{"compound": "a-Si3N4 with an areal density of 4.3 per nm² for NH2 and 4.3 per nm² for NH", "system": "reaction [C6H4N3]* + Mo(CO)6 → [C6H4N3]Mo(CO)5* + CO at a full inhibitor layer of benzotriazole (bound by benzotriazole + NH2* → C6H4N3* + NH3; 3.4 per nm²), supercell area of 1.16 nm²", "method": "r2SCAN+rVV10", "remark": "one patch of a glass that a learned potential made; other bonds change too; the slab has a lower form", "Bader charge of the reacting N atom at the transition state [e]": -0.63, "Bader charge of the reacting Mo atom at the transition state [e]": 1.46, "Bader charge of the reacting C atom at the transition state [e]": 1.12}